Calculated properties

Formula	Symmetry	Functional	Computed band-gap energy [eV]
MgHgTe2	P3m1	DFT (PBE)	0.5